[ωB97M-V/SMD//B3LYP-D4] the aqueous cleavage of the Si-N bond of SiF3-NHSiH3 (a cluster model of silicon nitride) by water (helped by F⁻), 3 further explicit waters, etchant at 1 mol/L, associative path (remark: this method missed its lab check; another path, with a much lower barrier, may be taken instead; ωB97M-V's Si-N barriers are far below those from measured etch rates): gas-phase electronic contribution to ΔG‡ at 25 °C = 69.5 kJ mol⁻¹, continuum solvation contribution to the Gibbs energy of activation at 25 °C = 6.0 kJ mol⁻¹, zero-point correction to the Gibbs free energy barrier at 25 °C = -2.9 kJ mol⁻¹, thermal enthalpy correction to ΔG‡ (excluding ZPE) at 25 °C = -1.6 kJ mol⁻¹, −TΔS contribution to ΔG‡ at 25 °C = 1.5 kJ mol⁻¹
[rev-vdW-DF2] interstitial cobalt within the layer of free-standing single-layer 1T-SnS2 (remark: the same atoms are lower as another defect; a charge between them is left out, and may be lower; such values missed their lab check): E(0/2+) - E_VBM = 0.24 eV, E_CBM - E(0/2+) = 1.25 eV, absolute (+2/0) transition level (vacuum level = 0) = -6.71 eV
[DFT (PBEsol)] wurtzite-type AlN with calcium substituted on 8.33% and silicon on 8.33% of the cation sites, (0001) film, -1% biaxial strain, one Al40Ca4Si4N48 SQS (remark: not checked against measurements): unit-cell edge length a = 3.117 Å, cell parameter c = 5.075 Å
[LAK on r²SCAN geometries] In-Ga-Zn oxide (amorphous, 1:3:6 metal atomic ratio), O atom (neighbours Zn at 1.90 Å (which has 3 O), Ga at 1.92 Å (4 O), Zn at 2.02 Å (4 O); 2.32 Å from the defect) at an O vacancy (charge +1; the missing O was bonded to 1 Ga and 3 Zn; nearest metals Ga at 1.6 Å, Zn at 2.0 Å, Zn at 2.0 Å, Zn at 2.6 Å and Zn at 3.5 Å) (remark: not checked against measurements; a learned potential made the glass; this form is never the stable one in HSE06): one-third of the trace of the ¹⁷O hyperfine tensor = -51.1 MHz, principal value of A(¹⁷O) with the smallest magnitude = -40.7 MHz, intermediate-magnitude principal component of the oxygen-17 hyperfine interaction = -41.0 MHz, oxygen-17 principal hyperfine parameter A of largest magnitude = -71.4 MHz
[transition-state theory on ωB97M-V//r²SCAN+rVV10 with a CCSD(T) cluster correction] α-cristobalite SiO2(101) with 4.9 single silanols per nm², reaction O-H* + Si(nPr)Cl3 → O-Si(nPr)Cl2* + HCl (first ligand exchange), 1.63 nm² cell (remark: r2SCAN+rVV10 missed its lab check on barriers; a higher saddle may lie on the way): log10 of the rate in s⁻¹ per unoccupied site for gas-phase reactant at 1 Torr crossing the barrier at 100 °C = -5.7, log10 of the rate in s⁻¹ per unoccupied site for gas-phase reactant at 1 Torr crossing the barrier at 200 °C = -4.8, log10 of the rate in s⁻¹ per unoccupied site for gas-phase reactant at 1 Torr crossing the barrier at 300 °C = -4.1, log10 of the rate in s⁻¹ per unoccupied site for gas-phase reactant at 1 Torr crossing the barrier at 400 °C = -3.7, log10 of the rate constant in s⁻¹ from the adsorbed state at 100 °C = -1.0, log10 of the rate constant in s⁻¹ from the adsorbed state at 200 °C = 1.6
[DFT (r2SCAN)] In-Ga-Zn oxide (amorphous, 2:2:1 metal atomic ratio), O atom (of a hydroxyl; neighbours In at 2.17 Å (which has 6 O), In at 2.24 Å (6 O), In at 2.28 Å (6 O); H at 0.988 Å; 0.99 Å from the defect) at interstitial H (charge +1; as a hydroxyl; nearest metals In at 2.3 Å, Ga at 2.6 Å, In at 2.6 Å, In at 2.7 Å and Ga at 2.9 Å) (remark: not checked against measurements; a learned potential made the glass; without the cell's charged background, about 0.2 eV higher per unit of positive charge; with the core hole its sign may differ): O 1s binding energy shift in the initial-state approximation, relative to the O mean in the pristine film = 0.56 eV, initial-state O 1s core-level binding energy shift relative to the same atom in the defect-free structure = 0.80 eV
[DFT (r2SCAN)] monoclinic (P21/c) Hf0.5Zr0.5O2 with Lu on 12.5% of the cation sites and Nb on 12.5% of the cation sites, stress-free, one quasi-random Hf12Zr12Lu4Nb4O64 cell (remark: not checked against measurements): energy difference from the polar Pca2_1 phase, E − E(Pca2_1) = -42.9 meV per formula unit
[transition-state theory on r²SCAN+rVV10 with RPBE's prefactor] a single Mo adatom on Co(0001) with Sn in a quarter of its top layer (remark: not checked against measurements; the adatom is metastable, as it's lower once it enters or rearranges the surface; the program warned about an electronic state; the added element's arrangement is assumed; the prefactor is assumed, and may be tenfold off): surface exchange rate per path for the adatom at 25 °C = 8.5e-13 s⁻¹, surface exchange rate per path for the adatom at 100 °C = 6.8e-08 s⁻¹, surface exchange rate per path for the adatom at 250 °C = 0.027 s⁻¹, surface exchange rate per path for the adatom at 400 °C = 34 s⁻¹
[r²SCAN on HSE06 geometries] HfZrO4 (Pc), Al on Zr's site next to a vacancy of O, polar orthorhombic phase, Hf and Zr in alternate (001) planes, charge +2, spin 1/2, on the O site with 2 Hf and 2 Zr at a mean 2.19 Å, about C1 symmetry, nucleus: O with 1 Al at 1.98 Å, 1 Zr at 2.04 Å and 1 Hf at 2.14 Å, 2.41 Å from the atom with the most spin: ¹⁷O quadrupole coupling constant = -2.11 MHz, net unpaired spin inside the atomic Voronoi polyhedron = 0.176 electrons
[CCSD(T)//ωB97X-D3(BJ)] SeI + H channel of gas-phase SeHI dissociation (remark: not checked against measurements): bond dissociation energy (BDE) at 0 K = 2.94 eV
[ωB97X-D3(BJ)] the gas-phase abstraction MoOCl3 + CH3 → MoOCl2 + CH3Cl: Hirshfeld partial charge on the Mo atom of the first product = 0.73 e, new C–Cl bond length in the second product = 1.77 Å, Mayer bond order of the second product's new carbon–chlorine bond = 0.97, net charge on C in the second product from Hirshfeld population analysis = -0.08 e
[PBE0-D3(BJ)//ωB97X-D3(BJ)] IrClBr2 + Cl channel of gas-phase IrCl2Br2 dissociation (remark: not checked against measurements; a ground state's spin is unsure): bond dissociation energy (BDE) at 0 K = 2.29 eV